| Formula | Space group | Case | Theory | Result | expt. |
|---|---|---|---|---|---|
| Y2B2O4SeS | Cm | - | DFT (r2SCAN) | a 16.48 Å; b 5.514 Å; length of lattice vector c 4.166 Å; theoretical density 3.284 g/cc; average nearest-neighbor distance 1.815 Å; β (conventional cell) 90.08 deg | - |
| Al3As2Sb | I-4m2 | (001)-plane biaxial strain: -4.5% | DFT (r2SCAN) | a 3.950 Å; length of lattice vector c 18.24 Å; theoretical density 4.114 g/cc; average nearest-neighbor distance 2.469 Å; shortest bond length from Al to its first coordination sphere 2.444 Å; largest Al–ligand distance in the first coordination shell 2.592 Å | - |
| AuSnBi | P3m1 | - | DFT-PBEsol | a 4.203 Å; length of lattice vector c 5.105 Å; theoretical density 11.15 g/cc; average nearest-neighbor distance 2.789 Å | - |
| Cd4Mg2Se5Te | P3m1 | external pressure of 0.5 GPa | DFT (r2SCAN) | a 4.339 Å; length of lattice vector c 21.18 Å; theoretical density 4.908 g/cc; average nearest-neighbor distance 2.638 Å; mean Mg-site bond distance (CN = 4) 2.626 Å | - |
| Ca2Sc2Si2O | I4/mmm | - | DFT (r2SCAN) | a 4.318 Å; length of lattice vector c 15.42 Å; theoretical density 2.797 g/cc; average nearest-neighbor distance 2.505 Å | - |
| Ti5Pd | Cmmm | - | DFT (r2SCAN) | a 4.400 Å; b 13.81 Å; length of lattice vector c 3.251 Å; theoretical density 5.812 g/cc; average nearest-neighbor distance 2.731 Å | - |
| Cu2GaAsSe4 | I-42m | - | DFT (r2SCAN) | a 5.711 Å; length of lattice vector c 11.32 Å; theoretical density 5.286 g/cc; average nearest-neighbor distance 2.437 Å | - |
| Ba3InO | Pm-3m | - | DFT (r2SCAN) | a 5.501 Å; theoretical density 5.415 g/cc; average nearest-neighbor distance 2.978 Å | - |
| SiSTe | R-3m | (0001)-plane biaxial strain: +0.75% | r2SCAN+D3(BJ) | a 3.540 Å; length of lattice vector c 37.83 Å; theoretical density 4.558 g/cc; average nearest-neighbor distance 2.481 Å; shortest bond length from Si to its first coordination sphere 2.391 Å; largest Si–ligand distance in the first coordination shell 2.391 Å | - |
| InAl2P2As | I-4m2 | -4.5% biaxial strain in the (110) plane | DFT (r2SCAN) | a 4.013 Å; length of lattice vector c 16.30 Å; theoretical density 3.883 g/cc; average nearest-neighbor distance 2.389 Å; shortest bond length from As to its first coordination sphere 2.419 Å; largest As–ligand distance in the first coordination shell 2.419 Å | - |
| BeTe | F-43m | - | DFT (r2SCAN) | a 5.657 Å; theoretical density 5.012 g/cc; average nearest-neighbor distance 2.450 Å; minimum pair distance r_min around Be sites 2.450 Å | a = 5.61 Å (sphalerite), density = 5.09 g/cm³ |
| BaCa2P2 | P-3m1 | - | DFT (r2SCAN) | a 4.767 Å; length of lattice vector c 7.853 Å; theoretical density 3.002 g/cc; average nearest-neighbor distance 2.980 Å; shortest bond length from Ba to its first coordination sphere 3.423 Å; largest Ba–ligand distance in the first coordination shell 3.423 Å | - |